Computed values

GaCuPt3 (C2/c, #15)
functional: r²SCAN
ħω_p (intraband, unscreened): 5.35 eV
smallest principal Drude plasma energy ħω_p: 4.48 eV
−ε1/ε2 at 633 nm: 0.45
solar energy absorption of an opaque layer: 35 %
VLT (10 nm film): 28 %
energy width ΔE of the hyperbolic window: 0.00 eV

IrRuCa2Ge2 (Ibam, #72)
functional: r²SCAN
ħω_p (intraband, unscreened): 2.62 eV
smallest principal Drude plasma energy ħω_p: 1.71 eV
lowest-energy plasmon: 14.61 eV
solar energy absorption of an opaque layer: 53 %
VLT (10 nm film): 32 %
energy width ΔE of the hyperbolic window: 0.00 eV

Sn4ZnPd3Y2 (P-4m2, #115)
functional: r²SCAN
ħω_p (intraband, unscreened): 4.37 eV
smallest principal Drude plasma energy ħω_p: 3.55 eV
lowest-energy plasmon: 13.68 eV
solar energy absorption of an opaque layer: 44 %
VLT (10 nm film): 28 %
energy width ΔE of the hyperbolic window: 0.00 eV

Ga2CuPtCa (P4/nmm, #129)
functional: r²SCAN
ħω_p (intraband, unscreened): 5.30 eV
smallest principal Drude plasma energy ħω_p: 3.86 eV
lowest-energy plasmon: 13.67 eV
−ε1/ε2 at 633 nm: 1.1
solar energy absorption of an opaque layer: 29 %
VLT (10 nm film): 34 %

NiSc6Sb2 (P-62m, #189)
functional: r²SCAN
ħω_p (intraband, unscreened): 2.23 eV
smallest principal Drude plasma energy ħω_p: 1.50 eV
lowest-energy plasmon: 14.80 eV
solar energy absorption of an opaque layer: 52 %
VLT (10 nm film): 35 %
energy width ΔE of the hyperbolic window: 0.00 eV

In4Ni2MgCa (Amm2, #38)
functional: r²SCAN
ħω_p (intraband, unscreened): 4.83 eV
smallest principal Drude plasma energy ħω_p: 4.10 eV
lowest-energy plasmon: 12.11 eV
solar energy absorption of an opaque layer: 38 %
VLT (10 nm film): 22 %
energy width ΔE of the hyperbolic window: 0.00 eV

SnGa3Au4Sr2 (P-4m2, #115)
functional: r²SCAN
ħω_p (intraband, unscreened): 5.08 eV
smallest principal Drude plasma energy ħω_p: 3.38 eV
lowest-energy plasmon: 11.72 eV
−ε1/ε2 at 633 nm: 0.71
solar energy absorption of an opaque layer: 32 %
VLT (10 nm film): 28 %

SnAg4Te5 (I4/m, #87)
functional: r2SCAN+rVV10
ħω_p (intraband, unscreened): 4.56 eV
smallest principal Drude plasma energy ħω_p: 4.28 eV
lowest-energy plasmon: 14.68 eV
−ε1/ε2 at 633 nm: 0.35
solar energy absorption of an opaque layer: 40 %
VLT (10 nm film): 43 %

AlZrRu2 (Fm-3m, #225)
functional: r²SCAN
ħω_p (intraband, unscreened): 4.78 eV
lowest-energy plasmon: 15.70 eV
solar energy absorption of an opaque layer: 48 %
VLT (10 nm film): 22 %
mean imaginary dielectric constant ε₂ due to interband transitions at wavelengths of 800 to 2500 nm: 18

Ba2Ca2Mg15 (R-3m)
functional: r²SCAN
ħω_p (intraband, unscreened): 3.64 eV
smallest principal Drude plasma energy ħω_p: 3.49 eV
lowest-energy plasmon: 9.64 eV
−ε1/ε2 at 633 nm: 1.6
solar energy absorption of an opaque layer: 22 %
VLT (10 nm film): 35 %

YFe4Zn (F-43m)
functional: r²SCAN
ħω_p (intraband, unscreened): 3.46 eV
lowest-energy plasmon: 10.52 eV
−ε1/ε2 at 633 nm: 0.21
solar energy absorption of an opaque layer: 38 %
VLT (10 nm film): 24 %
mean imaginary dielectric constant ε₂ due to interband transitions at wavelengths of 800 to 2500 nm: 51

GaCuZrSc (F-43m, #216)
functional: r²SCAN
ħω_p (intraband, unscreened): 2.66 eV
lowest-energy plasmon: 14.32 eV
−ε1/ε2 at 633 nm: 0.02
solar energy absorption of an opaque layer: 47 %
VLT (10 nm film): 30 %
mean imaginary dielectric constant ε₂ due to interband transitions at wavelengths of 800 to 2500 nm: 37

ZnIr3B2 (Pmma, #51)
functional: r²SCAN
ħω_p (intraband, unscreened): 4.86 eV
smallest principal Drude plasma energy ħω_p: 3.62 eV
solar energy absorption of an opaque layer: 47 %
VLT (10 nm film): 33 %
energy width ΔE of the hyperbolic window: 0.00 eV
mean imaginary dielectric constant ε₂ due to interband transitions at wavelengths of 800 to 2500 nm: 24

Ga4Au3AgBa2 (P-4m2, #115)
functional: r²SCAN
ħω_p (intraband, unscreened): 4.24 eV
smallest principal Drude plasma energy ħω_p: 3.52 eV
lowest-energy plasmon: 10.86 eV
−ε1/ε2 at 633 nm: 0.67
solar energy absorption of an opaque layer: 35 %
VLT (10 nm film): 28 %

AuPdCaSi2 (I-4m2, #119)
functional: r²SCAN
ħω_p (intraband, unscreened): 5.43 eV
smallest principal Drude plasma energy ħω_p: 5.23 eV
lowest-energy plasmon: 14.17 eV
−ε1/ε2 at 633 nm: 0.48
solar energy absorption of an opaque layer: 40 %
VLT (10 nm film): 43 %

Ca4Au5Si2 (P2/m)
functional: r²SCAN
ħω_p (intraband, unscreened): 3.77 eV
smallest principal Drude plasma energy ħω_p: 3.20 eV
lowest-energy plasmon: 11.37 eV
−ε1/ε2 at 633 nm: 0.91
solar energy absorption of an opaque layer: 40 %
VLT (10 nm film): 43 %